DFT results

r2SCAN meta-GGA run on zincblende SZn, titanium substitutional on zinc, charge state +2 (remark: such values missed their lab check, which had only other elements) finished: ΔEB(S 2p) relative to the perfect crystal (initial state, mean of 4 atoms 2.3 Å from the defect centre) = 1.28 eV, ΔEB(Zn 2p) relative to the perfect crystal (initial state, mean of 11 atoms 3.9 Å from the defect centre) = 0.89 eV